Simulation summary

| Compound | System | Functional | Remark | Internuclear distance of the chlorine-tungsten bond [angstrom] | Shortest d(H···A) of the accepted O–H···A hydrogen bonds [angstrom] | Vertical position with respect to the top non-H surface atom prior to adsorption [angstrom] |
|---|---|---|---|---|---|---|
| α-cristobalite SiO2(101) with 4.9 single silanols per nm² | Cl atom (in Cl3HSW; bonded to W; accepting 2 H bonds from O; one of 3 alike) of the adsorbed product of the step O-WCl4* + H2S → O-WCl3(SH)* + HCl (earlier: WCl5 binds at O-H and loses Cl as HCl), coverage 0.61 per nm² | r2SCAN+rVV10 | the product may have lower forms | 2.39 | 2.30 | 1.9 |